{"compound": "Cu2NiSnS4", "space_group": "C2", "method": "r2SCAN meta-GGA", "Bader volume averaged over Cu sites [Å3]": 13.4, "Bader volume averaged over Ni sites [Å3]": 13.0, "Bader volume averaged over Sn sites [Å3]": 18.7, "Bader volume averaged over S sites [Å3]": 23.5}
{"compound": "CsGe", "space_group": "P-43n", "method": "r2SCAN meta-GGA", "Bader volume averaged over Cs sites [Å3]": 42.7, "Bader volume averaged over Ge sites [Å3]": 38.4}
{"compound": "BaCdOTe", "space_group": "P63mc", "method": "r2SCAN+rVV10", "Bader volume averaged over Ba sites [Å3]": 27.9, "Bader volume averaged over Cd sites [Å3]": 22.1, "Bader volume averaged over O sites [Å3]": 19.2, "Bader volume averaged over Te sites [Å3]": 42.2}
{"compound": "Tl2CaMgBr6", "space_group": "R-3", "method": "r2SCAN+rVV10", "Bader volume averaged over Tl sites [Å3]": 33.3, "Bader volume averaged over Ca sites [Å3]": 13.4, "Bader volume averaged over Mg sites [Å3]": 5.8, "Bader volume averaged over Br sites [Å3]": 37.5}
{"compound": "ZrNi2Sn2", "space_group": "P4/nmm", "method": "r2SCAN meta-GGA", "Bader volume averaged over Zr sites [Å3]": 16.9, "Bader volume averaged over Ni sites [Å3]": 15.6, "Bader volume averaged over Sn sites [Å3]": 20.8}
{"compound": "RbBi", "space_group": "P21/c", "method": "r2SCAN+rVV10", "Bader volume averaged over Rb sites [Å3]": 32.3, "Bader volume averaged over Bi sites [Å3]": 54.9}
{"compound": "LaMnGe2", "space_group": "P2_1/m", "method": "r2SCAN meta-GGA", "Bader volume averaged over La sites [Å3]": 23.3, "Bader volume averaged over Mn sites [Å3]": 14.3, "Bader volume averaged over Ge sites [Å3]": 24.1}
{"compound": "CsKUSe4", "space_group": "Cmcm", "method": "r2SCAN+rVV10", "Bader volume averaged over Cs sites [Å3]": 38.5, "Bader volume averaged over K sites [Å3]": 24.8, "Bader volume averaged over U sites [Å3]": 18.5, "Bader volume averaged over Se sites [Å3]": 40.1}
{"compound": "ordered Cs0.5K0.5PbCl3", "space_group": "R3", "method": "r2SCAN+rVV10", "Bader volume averaged over Cs sites [Å3]": 40.8, "Bader volume averaged over K sites [Å3]": 22.3, "Bader volume averaged over Pb sites [Å3]": 24.0, "Bader volume averaged over Cl sites [Å3]": 36.2}
{"compound": "Ag6CdTe4", "space_group": "I-42m", "method": "r2SCAN+rVV10", "Bader volume averaged over Ag sites [Å3]": 19.4, "Bader volume averaged over Cd sites [Å3]": 20.9, "Bader volume averaged over Te sites [Å3]": 32.3}
{"compound": "GaTi5S8", "space_group": "Cm", "method": "r2SCAN meta-GGA", "Bader volume averaged over Ga sites [Å3]": 24.7, "Bader volume averaged over Ti sites [Å3]": 9.3, "Bader volume averaged over S sites [Å3]": 24.0}
{"compound": "La3Y", "space_group": "I4/mmm", "method": "r2SCAN meta-GGA", "Bader volume averaged over La sites [Å3]": 37.5, "Bader volume averaged over Y sites [Å3]": 32.7}
{"compound": "D019 TiCo3", "space_group": "P6_3/mmc", "method": "r2SCAN meta-GGA", "Bader volume averaged over Ti sites [Å3]": 9.0, "Bader volume averaged over Co sites [Å3]": 12.5}
{"compound": "CuInSeS", "space_group": "I212121", "method": "r2SCAN meta-GGA", "Bader volume averaged over Cu sites [Å3]": 14.9, "Bader volume averaged over In sites [Å3]": 20.0, "Bader volume averaged over Se sites [Å3]": 30.0, "Bader volume averaged over S sites [Å3]": 26.4}
{"compound": "Ir2Ta9S6", "space_group": "P-62m", "method": "r2SCAN meta-GGA", "Bader volume averaged over Ir sites [Å3]": 21.7, "Bader volume averaged over Ta sites [Å3]": 14.4, "Bader volume averaged over S sites [Å3]": 22.5}
{"compound": "FrLi2Cl3", "space_group": "Pbcn", "method": "r2SCAN+rVV10", "Bader volume averaged over Fr sites [Å3]": 41.6, "Bader volume averaged over Li sites [Å3]": 3.5, "Bader volume averaged over Cl sites [Å3]": 35.3}
{"compound": "CsFeO2", "space_group": "Fd-3m", "method": "r2SCAN+U", "Bader volume averaged over Cs sites [Å3]": 33.5, "Bader volume averaged over Fe sites [Å3]": 9.3, "Bader volume averaged over O sites [Å3]": 17.5}
{"compound": "Ca2Au15Bi2", "space_group": "R-3m", "method": "r2SCAN meta-GGA", "Bader volume averaged over Ca sites [Å3]": 14.4, "Bader volume averaged over Au sites [Å3]": 20.9, "Bader volume averaged over Bi sites [Å3]": 25.7}
{"compound": "VNiSi", "space_group": "Pnma", "method": "r2SCAN meta-GGA", "Bader volume averaged over V sites [Å3]": 10.2, "Bader volume averaged over Ni sites [Å3]": 12.7, "Bader volume averaged over Si sites [Å3]": 13.6}
{"compound": "Sr2ZnIn3", "space_group": "Pmm2", "method": "r2SCAN meta-GGA", "Bader volume averaged over Sr sites [Å3]": 21.0, "Bader volume averaged over Zn sites [Å3]": 26.8, "Bader volume averaged over In sites [Å3]": 35.2}
{"compound": "CaLaNi4Ge4", "space_group": "P4/mmm", "method": "r2SCAN meta-GGA", "Bader volume averaged over Ca sites [Å3]": 13.3, "Bader volume averaged over La sites [Å3]": 20.8, "Bader volume averaged over Ni sites [Å3]": 14.5, "Bader volume averaged over Ge sites [Å3]": 19.2}
{"compound": "Th2B2C3", "space_group": "Pnnm", "method": "r2SCAN meta-GGA", "Bader volume averaged over Th sites [Å3]": 19.5, "Bader volume averaged over B sites [Å3]": 5.7, "Bader volume averaged over C sites [Å3]": 15.2}
{"compound": "Na2Tl3OsO6", "space_group": "C2/m", "method": "r2SCAN meta-GGA", "Bader volume averaged over Na sites [Å3]": 8.6, "Bader volume averaged over Tl sites [Å3]": 23.8, "Bader volume averaged over Os sites [Å3]": 9.8, "Bader volume averaged over O sites [Å3]": 14.0}
{"compound": "LaAg3Ga3", "space_group": "P2_1/m", "method": "r2SCAN meta-GGA", "Bader volume averaged over La sites [Å3]": 23.1, "Bader volume averaged over Ag sites [Å3]": 20.4, "Bader volume averaged over Ga sites [Å3]": 18.4}